HSE gives SrNiAgGa (space group R3m, no. 160) (remark: without LO-TO splitting) an ω_max(Γ) of 192 cm^-1.
SOGGA11 predicts that Y₂SiGeO₇ (space group P2₁/m, no. 11) (remark: doubtful: it includes the strain energy of another functional's geometry) has a formation energy of -2.59 eV atom⁻¹.
GGA-PBEsol predicts that diindium sulfide (space group Cmcm, no. 63) has a softest optical mode frequency at q = 0 (negative if unstable) of 25.82 cm^-1.
HSEsol+SOC gives La₂InCuSi₂ (space group P6̄m2, no. 187) an electronic density of states near the Fermi level (within about 0.2 eV) of 0.458 states/eV per atom.